Computed values

* Ti (space group P63/mmc, hexagonal), S–vacancy complex, equilibrated vacancies, P_H2S = P_H2 = 1 bar, provided no compound phase forms: r²SCAN (remark: not checked against measurements; beyond the dilute limit, so only a formal value) log₁₀ solubility of S (S/host atomic ratio) at 100 °C 12.0, log₁₀ solubility of S (S/host atomic ratio) at 400 °C 5.9, log₁₀ solubility of S (S/host atomic ratio) at 800 °C 3.2